crystal, system, theory, remark, defect level (+1/0) above EV of a-Al2O3 [eV]
V_O defect in the interface region of a-Al2O3 on a-SiO2, distance from interface 1 into the amorphous Al2O3: 2.6 Å, HSE06 hybrid DFT, one site in one model; this method missed its lab check, 3.88